DFT results

1. HfZrTaS6 (hafnium zirconium tantalum sulfide), two-dimensional structure, -1.2% biaxial strain in its plane: DFT (LDA) DOS within ~0.2 eV of E_F 0.325 states/eV per atom
2. intermetallic CoNi3Pd2 (P3m1), on the lattice of CoNi3Cu2: DFT-r2SCAN DOS within ~0.2 eV of E_F 1.000 states/eV per atom, spin polarisation of the electronic states near the Fermi level -67.01 %, maximum site-projected spin moment 1.864 Bohr magnetons
3. ClHoIn2O4 (P4/mmm): DFT-PBEsol DOS within ~0.2 eV of E_F 0.937 states/eV per atom, spin polarisation of the electronic states near the Fermi level -94.75 %, maximum site-projected spin moment 3.935 Bohr magnetons
4. AgGePd2Si2Y3 (Amm2), +2% uniaxial strain along [100]: BLYP DOS within ~0.2 eV of E_F 0.588 states/eV per atom
5. Zr3MoC4 (zirconium molybdenum carbide) (I4/mmm): r2SCAN+SOC DOS within ~0.2 eV of E_F 0.351 states/eV per atom
6. intermetallic WRu4Ag3 (I4/mmm): r2SCAN+rVV10 DOS within ~0.2 eV of E_F 1.172 states/eV per atom
7. intermetallic Sc5PdAl4 (P4/mmm), on the lattice of Sc5PdGa4: vdW-DF2 (remark: doubtful) DOS within ~0.2 eV of E_F 0.479 states/eV per atom
8. WAu2 (P6/mmm): OFR2 DOS within ~0.2 eV of E_F 0.985 states/eV per atom, mean Fermi velocity ⟨v_F⟩ 2.836 10⁵ m/s
9. CaLaAlSn (Amm2), on the lattice of CaLaGaSn: DFT-PBEsol DOS within ~0.2 eV of E_F 0.588 states/eV per atom, mean Fermi velocity ⟨v_F⟩ 2.982 10⁵ m/s, polycrystalline shear modulus in the Voigt-Reuss-Hill approximation 28.59 GPa, VRH Young's modulus 73.24 GPa, Poisson's ratio (Voigt–Reuss–Hill average) 0.281, v_L (polycrystal) 4.444 km s⁻¹
10. Cr3C2 (P4/mbm), +0.5% biaxial strain in the (110) plane: OFR2 DOS within ~0.2 eV of E_F 0.917 states/eV per atom, E_strain 0.625 meV atom⁻¹, half-trace of the in-plane stress tensor (compression negative) 2.686 GPa
11. IrO2 (iridium oxide) (P42/mnm), +4.5% shear strain between [110] and [001]: v2-sregTM DOS within ~0.2 eV of E_F 0.490 states/eV per atom
12. PdF2 (Fm-3m): DFT-PBEsol DOS within ~0.2 eV of E_F 1.820 states/eV per atom, mean Fermi velocity ⟨v_F⟩ 1.721 10⁵ m/s, energy difference ΔE vs. the rutile-type polymorph 219.0 meV atom⁻¹
13. intermetallic VW3 (Immm): AM05 DOS within ~0.2 eV of E_F 0.397 states/eV per atom, mean Fermi velocity ⟨v_F⟩ 7.069 10⁵ m/s
14. cubic perovskite BaNbO3 (Pm-3m), +1% biaxial strain in the (111) plane: DFT (LDA) DOS within ~0.2 eV of E_F 0.238 states/eV per atom, E_strain 2.504 meV atom⁻¹, half-trace of the in-plane stress tensor (compression negative) 3.203 GPa
15. Zr2C (zirconium carbide) (P-3m1): OFR2 DOS within ~0.2 eV of E_F 0.670 states/eV per atom, mean Fermi velocity ⟨v_F⟩ 3.029 10⁵ m/s
16. CrRh3 (Pm-3m), +3.6% uniaxial strain along [111]: r2SCAN+SOC DOS within ~0.2 eV of E_F 1.038 states/eV per atom, maximum site-projected spin moment 2.987 Bohr magnetons, largest absolute orbital contribution to an atom's magnetic moment 0.039 Bohr magnetons
17. WGe2 (tungsten germanide) (I4/mmm): WC DOS within ~0.2 eV of E_F 0.290 states/eV per atom, mean Fermi velocity ⟨v_F⟩ 4.616 10⁵ m/s
18. Na5CuN2 (sodium copper nitride) (I4/mmm): vdW-DF-C09 DOS within ~0.2 eV of E_F 0.411 states/eV per atom
19. CaCuO2 (calcium copper oxide) (P4/mmm): DFT-r2SCAN DOS within ~0.2 eV of E_F 0.173 states/eV per atom, mean Fermi velocity ⟨v_F⟩ 6.811 10⁵ m/s
20. Ti3Zr3VBi2 (P-62m): HSE12 DOS within ~0.2 eV of E_F 0.380 states/eV per atom
21. Ru4IrRhSi2 (ruthenium iridium rhodium silicide) (P-4m2), on the lattice of Fe4IrRhSi2: DFT-r2SCAN DOS within ~0.2 eV of E_F 0.753 states/eV per atom, spin polarisation of the electronic states near the Fermi level -15.54 %, maximum site-projected spin moment 1.379 Bohr magnetons
22. Zr3AlN (zirconium aluminum nitride) (Cmcm): DFT (LDA) DOS within ~0.2 eV of E_F 0.639 states/eV per atom
23. Nb3Co2PdSi3 (niobium cobalt palladium silicide) (P3m1): DFT-r2SCAN DOS within ~0.2 eV of E_F 0.442 states/eV per atom
24. LaTiNi2Ge2 (lanthanum titanium nickel germanide) (P-3m1), +3% biaxial strain in the (0001) plane: DFT-PBEsol DOS within ~0.2 eV of E_F 0.710 states/eV per atom, E_strain 23.95 meV atom⁻¹, half-trace of the in-plane stress tensor (compression negative) 7.564 GPa